cadmium tin oxide CdSnO3 (R32)
functional: PBE
remark: without LO-TO splitting
top optical phonon: 598 cm⁻¹

Zr3SiO8 (P2/m)
functional: SevenNet-l3i5 (machine-learned potential)
volume: 12.0 Å³ per atom

LaSbTe4 (P-6m2)
functional: PBE+D3(BJ)
volume: 33.6 Å³ per atom

Ta-Nb-W compound TaNbW2 (P2/m), -1% biaxial strain in the (001) plane
functional: MACE-MPA-0 (machine-learned potential)
energy relative to the unstrained cell: 3.566 meV/atom
mean in-plane stress, positive in tension: -3.384 GPa

indium aluminum phosphide In4AlP5 (R3m), -2.4% biaxial strain in the (10-10) plane
functional: PBE
lattice constant c: 49.62 Å
density: 4.349 g/cm³
mean distance to the nearest neighbour: 2.486 Å
shortest distance from P to its first shell of neighbours: 2.342 Å
longest distance from P to its first shell of neighbours: 2.553 Å
strain normal to the (10-10) plane: 1.791 %

Co2Ni3Si10 (I4/mmm), -4.5% biaxial strain in the (001) plane
functional: GFN1-xTB (tight binding)
energy relative to the unstrained cell: 3.189 meV/atom
mean in-plane stress, positive in tension: -0.900 GPa

barium calcium palladium arsenide BaCaPd4As4 (I4/mmm)
functional: PET-OMAD-S (machine-learned potential)
energy of formation: -0.72 eV per atom

MgDy4Mn (F-43m)
functional: PBE
energy of formation: 0.03 eV per atom

Al (Fm-3m), at 6 GPa
functional: r2SCAN
lattice constant a: 3.915 Å
density: 2.987 g/cm³
mean distance to the nearest neighbour: 2.768 Å
shortest distance from Al to its first shell of neighbours: 2.768 Å
longest distance from Al to its first shell of neighbours: 2.768 Å
change in volume: -5.495 %
measured: Al (Fm-3m) at ambient pressure: a = 4.05 Å; Al (cubic, Fm-3m) at ambient pressure: density 2.7 g/cm³ (293 K)

antifluorite Mg2Ge (Fm-3m)
functional: LDA
volume: 21.3 Å³ per atom

Ni2GeSi (Pmc21)
functional: rev-vdW-DF2
volume: 13.0 Å³ per atom

barium zirconium titanium oxide Ba2ZrTiO6 (Fm-3m), +3% biaxial strain in the (001) plane
functional: PBE
calculated smallest direct gap: 2.105 eV

Ru-Co-Cd-Al compound RuCoCdAl (P4mm)
functional: revPBE
net moment: 0.30 μB per atom

hafnium nickel silicide HfNiSi (F-43m)
functional: PBE
lowest optical phonon at the zone centre (negative if imaginary): 238.3 cm⁻¹

indium aluminum phosphide In2AlP3 (P3m1), +1.6% uniaxial strain along [0001]
functional: PET-MAD-S 1.6+D3(BJ) (machine-learned potential)
volume: 23.8 Å³ per atom

hafnium nickel arsenide HfNiAs (Pnma)
functional: PBE
energy of formation: -0.79 eV per atom